Simulation summary

[r2SCAN+rVV10] Mg2Te3 (space group C2/c): vibrational contribution to the free energy at 50 K = 24 meV atom⁻¹, vibrational contribution to the free energy at 100 K = 17 meV atom⁻¹, vibrational contribution to the free energy at 200 K = -8 meV atom⁻¹, vibrational contribution to the free energy at 298 K = -45 meV atom⁻¹, vibrational contribution to the free energy at 600 K = -202 meV atom⁻¹, vibrational contribution to the free energy at 1000 K = -470 meV atom⁻¹
[DFT-r2SCAN] CuAlGeSe4 (space group I-4): vibrational contribution to the free energy at 50 K = 32 meV atom⁻¹, vibrational contribution to the free energy at 100 K = 27 meV atom⁻¹, vibrational contribution to the free energy at 200 K = 7 meV atom⁻¹, vibrational contribution to the free energy at 298 K = -23 meV atom⁻¹, vibrational contribution to the free energy at 600 K = -160 meV atom⁻¹, vibrational contribution to the free energy at 1000 K = -401 meV atom⁻¹
[DFT-r2SCAN] defect chalcopyrite ZnGa2Se4 (space group I-4): vibrational contribution to the free energy at 50 K = 29 meV atom⁻¹, vibrational contribution to the free energy at 100 K = 24 meV atom⁻¹, vibrational contribution to the free energy at 200 K = 4 meV atom⁻¹, vibrational contribution to the free energy at 298 K = -28 meV atom⁻¹, vibrational contribution to the free energy at 600 K = -169 meV atom⁻¹, vibrational contribution to the free energy at 1000 K = -414 meV atom⁻¹
[DFT-r2SCAN] Li8SnO6 (space group No. 148): vibrational contribution to the free energy at 50 K = 77 meV atom⁻¹, vibrational contribution to the free energy at 100 K = 76 meV atom⁻¹, vibrational contribution to the free energy at 200 K = 71 meV atom⁻¹, vibrational contribution to the free energy at 298 K = 60 meV atom⁻¹, vibrational contribution to the free energy at 600 K = -9 meV atom⁻¹, vibrational contribution to the free energy at 1000 K = -155 meV atom⁻¹
[DFT-r2SCAN] ZrRuP (space group Pnma): vibrational contribution to the free energy at 50 K = 40 meV atom⁻¹, vibrational contribution to the free energy at 100 K = 38 meV atom⁻¹, vibrational contribution to the free energy at 200 K = 24 meV atom⁻¹, vibrational contribution to the free energy at 298 K = 1 meV atom⁻¹, vibrational contribution to the free energy at 600 K = -113 meV atom⁻¹, vibrational contribution to the free energy at 1000 K = -323 meV atom⁻¹
[DFT-r2SCAN] SrIrTeO6 (space group P312): vibrational contribution to the free energy at 50 K = 68 meV atom⁻¹, vibrational contribution to the free energy at 100 K = 66 meV atom⁻¹, vibrational contribution to the free energy at 200 K = 56 meV atom⁻¹, vibrational contribution to the free energy at 298 K = 39 meV atom⁻¹, vibrational contribution to the free energy at 600 K = -49 meV atom⁻¹, vibrational contribution to the free energy at 1000 K = -220 meV atom⁻¹
[DFT-r2SCAN] SrAl2Si2O8 (space group C2/c): vibrational contribution to the free energy at 50 K = 91 meV atom⁻¹, vibrational contribution to the free energy at 100 K = 89 meV atom⁻¹, vibrational contribution to the free energy at 200 K = 81 meV atom⁻¹, vibrational contribution to the free energy at 298 K = 67 meV atom⁻¹, vibrational contribution to the free energy at 600 K = -7 meV atom⁻¹, vibrational contribution to the free energy at 1000 K = -157 meV atom⁻¹
[DFT-r2SCAN] Pr2SiO4(CN2) (space group No. 2): vibrational contribution to the free energy at 50 K = 88 meV atom⁻¹, vibrational contribution to the free energy at 100 K = 86 meV atom⁻¹, vibrational contribution to the free energy at 200 K = 77 meV atom⁻¹, vibrational contribution to the free energy at 298 K = 61 meV atom⁻¹, vibrational contribution to the free energy at 600 K = -21 meV atom⁻¹, vibrational contribution to the free energy at 1000 K = -182 meV atom⁻¹
[DFT-r2SCAN] perovskite YGaO3 (space group No. 62): vibrational contribution to the free energy at 50 K = 64 meV atom⁻¹, vibrational contribution to the free energy at 100 K = 63 meV atom⁻¹, vibrational contribution to the free energy at 200 K = 55 meV atom⁻¹, vibrational contribution to the free energy at 298 K = 39 meV atom⁻¹, vibrational contribution to the free energy at 600 K = -45 meV atom⁻¹, vibrational contribution to the free energy at 1000 K = -213 meV atom⁻¹
[DFT-r2SCAN] Na2S2O8 (space group No. 2): vibrational contribution to the free energy at 50 K = 88 meV atom⁻¹, vibrational contribution to the free energy at 100 K = 86 meV atom⁻¹, vibrational contribution to the free energy at 200 K = 76 meV atom⁻¹, vibrational contribution to the free energy at 298 K = 58 meV atom⁻¹, vibrational contribution to the free energy at 600 K = -27 meV atom⁻¹, vibrational contribution to the free energy at 1000 K = -191 meV atom⁻¹
[DFT-r2SCAN] Sc3AlO6 (space group R-3): vibrational contribution to the free energy at 50 K = 76 meV atom⁻¹, vibrational contribution to the free energy at 100 K = 75 meV atom⁻¹, vibrational contribution to the free energy at 200 K = 70 meV atom⁻¹, vibrational contribution to the free energy at 298 K = 59 meV atom⁻¹, vibrational contribution to the free energy at 600 K = -10 meV atom⁻¹, vibrational contribution to the free energy at 1000 K = -157 meV atom⁻¹
[DFT-r2SCAN] anti-Ruddlesden-Popper Na4OI2: vibrational contribution to the free energy at 50 K = 28 meV atom⁻¹, vibrational contribution to the free energy at 100 K = 23 meV atom⁻¹, vibrational contribution to the free energy at 200 K = 0.0 meV atom⁻¹, vibrational contribution to the free energy at 298 K = -34 meV atom⁻¹, vibrational contribution to the free energy at 600 K = -182 meV atom⁻¹, vibrational contribution to the free energy at 1000 K = -436 meV atom⁻¹
[DFT-r2SCAN] InPO4·H2O (space group P-1): vibrational contribution to the free energy at 50 K = 136 meV atom⁻¹, vibrational contribution to the free energy at 100 K = 135 meV atom⁻¹, vibrational contribution to the free energy at 200 K = 128 meV atom⁻¹, vibrational contribution to the free energy at 298 K = 116 meV atom⁻¹, vibrational contribution to the free energy at 600 K = 49 meV atom⁻¹, vibrational contribution to the free energy at 1000 K = -86 meV atom⁻¹
[DFT-r2SCAN] wurtzite-derived Zn3MoN4: vibrational contribution to the free energy at 50 K = 68 meV atom⁻¹, vibrational contribution to the free energy at 100 K = 67 meV atom⁻¹, vibrational contribution to the free energy at 200 K = 57 meV atom⁻¹, vibrational contribution to the free energy at 298 K = 40 meV atom⁻¹, vibrational contribution to the free energy at 600 K = -47 meV atom⁻¹, vibrational contribution to the free energy at 1000 K = -218 meV atom⁻¹
[DFT-r2SCAN] ZnIrTeO6 (space group No. 163): vibrational contribution to the free energy at 50 K = 69 meV atom⁻¹, vibrational contribution to the free energy at 100 K = 68 meV atom⁻¹, vibrational contribution to the free energy at 200 K = 59 meV atom⁻¹, vibrational contribution to the free energy at 298 K = 44 meV atom⁻¹, vibrational contribution to the free energy at 600 K = -40 meV atom⁻¹, vibrational contribution to the free energy at 1000 K = -205 meV atom⁻¹
[r2SCAN+rVV10] RbCaSb (space group No. 129): vibrational contribution to the free energy at 50 K = 18 meV atom⁻¹, vibrational contribution to the free energy at 100 K = 9 meV atom⁻¹, vibrational contribution to the free energy at 200 K = -22 meV atom⁻¹, vibrational contribution to the free energy at 298 K = -64 meV atom⁻¹, vibrational contribution to the free energy at 600 K = -239 meV atom⁻¹, vibrational contribution to the free energy at 1000 K = -531 meV atom⁻¹
[r2SCAN+rVV10] Ag2MgP2S6 (space group No. 15): vibrational contribution to the free energy at 50 K = 45 meV atom⁻¹, vibrational contribution to the free energy at 100 K = 42 meV atom⁻¹, vibrational contribution to the free energy at 200 K = 25 meV atom⁻¹, vibrational contribution to the free energy at 298 K = -1 meV atom⁻¹, vibrational contribution to the free energy at 600 K = -120 meV atom⁻¹, vibrational contribution to the free energy at 1000 K = -335 meV atom⁻¹
[DFT-r2SCAN] AgGaCr4S8 (space group No. 216): vibrational contribution to the free energy at 50 K = 45 meV atom⁻¹, vibrational contribution to the free energy at 100 K = 43 meV atom⁻¹, vibrational contribution to the free energy at 200 K = 31 meV atom⁻¹, vibrational contribution to the free energy at 298 K = 9 meV atom⁻¹, vibrational contribution to the free energy at 600 K = -98 meV atom⁻¹, vibrational contribution to the free energy at 1000 K = -298 meV atom⁻¹
[DFT-r2SCAN] soddyite (U2SiO8·2H2O): vibrational contribution to the free energy at 50 K = 128 meV atom⁻¹, vibrational contribution to the free energy at 100 K = 126 meV atom⁻¹, vibrational contribution to the free energy at 200 K = 116 meV atom⁻¹, vibrational contribution to the free energy at 298 K = 100 meV atom⁻¹, vibrational contribution to the free energy at 600 K = 21 meV atom⁻¹, vibrational contribution to the free energy at 1000 K = -132 meV atom⁻¹
[DFT-r2SCAN] alpha-Bi(SeO3)Cl: vibrational contribution to the free energy at 50 K = 52 meV atom⁻¹, vibrational contribution to the free energy at 100 K = 48 meV atom⁻¹, vibrational contribution to the free energy at 200 K = 32 meV atom⁻¹, vibrational contribution to the free energy at 298 K = 6 meV atom⁻¹, vibrational contribution to the free energy at 600 K = -110 meV atom⁻¹, vibrational contribution to the free energy at 1000 K = -320 meV atom⁻¹
[DFT-r2SCAN] Sc6Sn2O (space group No. 164): vibrational contribution to the free energy at 50 K = 35 meV atom⁻¹, vibrational contribution to the free energy at 100 K = 32 meV atom⁻¹, vibrational contribution to the free energy at 200 K = 16 meV atom⁻¹, vibrational contribution to the free energy at 298 K = -11 meV atom⁻¹, vibrational contribution to the free energy at 600 K = -135 meV atom⁻¹, vibrational contribution to the free energy at 1000 K = -359 meV atom⁻¹
[r2SCAN+rVV10] Hg2CdTe3 (space group No. 9): vibrational contribution to the free energy at 50 K = 13 meV atom⁻¹, vibrational contribution to the free energy at 100 K = 2 meV atom⁻¹, vibrational contribution to the free energy at 200 K = -35 meV atom⁻¹, vibrational contribution to the free energy at 298 K = -84 meV atom⁻¹, vibrational contribution to the free energy at 600 K = -278 meV atom⁻¹, vibrational contribution to the free energy at 1000 K = -595 meV atom⁻¹
[r2SCAN+rVV10] BiAuO2 (space group No. 11): vibrational contribution to the free energy at 50 K = 45 meV atom⁻¹, vibrational contribution to the free energy at 100 K = 41 meV atom⁻¹, vibrational contribution to the free energy at 200 K = 23 meV atom⁻¹, vibrational contribution to the free energy at 298 K = -5 meV atom⁻¹, vibrational contribution to the free energy at 600 K = -129 meV atom⁻¹, vibrational contribution to the free energy at 1000 K = -350 meV atom⁻¹
[DFT-r2SCAN] MnCo2 (space group No. 164): vibrational contribution to the free energy at 50 K = 39 meV atom⁻¹, vibrational contribution to the free energy at 100 K = 38 meV atom⁻¹, vibrational contribution to the free energy at 200 K = 25 meV atom⁻¹, vibrational contribution to the free energy at 298 K = 2 meV atom⁻¹, vibrational contribution to the free energy at 600 K = -110 meV atom⁻¹, vibrational contribution to the free energy at 1000 K = -317 meV atom⁻¹
[DFT-r2SCAN] Mg4As2O (space group No. 139): vibrational contribution to the free energy at 50 K = 43 meV atom⁻¹, vibrational contribution to the free energy at 100 K = 40 meV atom⁻¹, vibrational contribution to the free energy at 200 K = 26 meV atom⁻¹, vibrational contribution to the free energy at 298 K = 2 meV atom⁻¹, vibrational contribution to the free energy at 600 K = -111 meV atom⁻¹, vibrational contribution to the free energy at 1000 K = -321 meV atom⁻¹
[DFT-r2SCAN] K2CN2 (space group No. 12): vibrational contribution to the free energy at 50 K = 78 meV atom⁻¹, vibrational contribution to the free energy at 100 K = 75 meV atom⁻¹, vibrational contribution to the free energy at 200 K = 60 meV atom⁻¹, vibrational contribution to the free energy at 298 K = 36 meV atom⁻¹, vibrational contribution to the free energy at 600 K = -72 meV atom⁻¹, vibrational contribution to the free energy at 1000 K = -267 meV atom⁻¹
[r2SCAN+rVV10] Tl4PbI6 (space group No. 55): vibrational contribution to the free energy at 50 K = 6 meV atom⁻¹, vibrational contribution to the free energy at 100 K = -8 meV atom⁻¹, vibrational contribution to the free energy at 200 K = -54 meV atom⁻¹, vibrational contribution to the free energy at 298 K = -111 meV atom⁻¹, vibrational contribution to the free energy at 600 K = -333 meV atom⁻¹, vibrational contribution to the free energy at 1000 K = -687 meV atom⁻¹
[DFT-r2SCAN] LiZrSe2 (space group No. 164): vibrational contribution to the free energy at 50 K = 31 meV atom⁻¹, vibrational contribution to the free energy at 100 K = 27 meV atom⁻¹, vibrational contribution to the free energy at 200 K = 8 meV atom⁻¹, vibrational contribution to the free energy at 298 K = -22 meV atom⁻¹, vibrational contribution to the free energy at 600 K = -157 meV atom⁻¹, vibrational contribution to the free energy at 1000 K = -395 meV atom⁻¹
[r2SCAN+U] CoTiF6 (space group No. 148): vibrational contribution to the free energy at 50 K = 55 meV atom⁻¹, vibrational contribution to the free energy at 100 K = 53 meV atom⁻¹, vibrational contribution to the free energy at 200 K = 41 meV atom⁻¹, vibrational contribution to the free energy at 298 K = 21 meV atom⁻¹, vibrational contribution to the free energy at 600 K = -78 meV atom⁻¹, vibrational contribution to the free energy at 1000 K = -267 meV atom⁻¹
[DFT-r2SCAN] AgCuIn2Sn2S8 (space group No. 44): vibrational contribution to the free energy at 50 K = 35 meV atom⁻¹, vibrational contribution to the free energy at 100 K = 31 meV atom⁻¹, vibrational contribution to the free energy at 200 K = 13 meV atom⁻¹, vibrational contribution to the free energy at 298 K = -16 meV atom⁻¹, vibrational contribution to the free energy at 600 K = -146 meV atom⁻¹, vibrational contribution to the free energy at 1000 K = -376 meV atom⁻¹
[DFT-r2SCAN] huntite (CaMg3(CO3)4): vibrational contribution to the free energy at 50 K = 108 meV atom⁻¹, vibrational contribution to the free energy at 100 K = 108 meV atom⁻¹, vibrational contribution to the free energy at 200 K = 101 meV atom⁻¹, vibrational contribution to the free energy at 298 K = 89 meV atom⁻¹, vibrational contribution to the free energy at 600 K = 22 meV atom⁻¹, vibrational contribution to the free energy at 1000 K = -115 meV atom⁻¹
[r2SCAN+U] Y2ZnMnO6 (space group No. 14): vibrational contribution to the free energy at 50 K = 64 meV atom⁻¹, vibrational contribution to the free energy at 100 K = 63 meV atom⁻¹, vibrational contribution to the free energy at 200 K = 55 meV atom⁻¹, vibrational contribution to the free energy at 298 K = 39 meV atom⁻¹, vibrational contribution to the free energy at 600 K = -46 meV atom⁻¹, vibrational contribution to the free energy at 1000 K = -214 meV atom⁻¹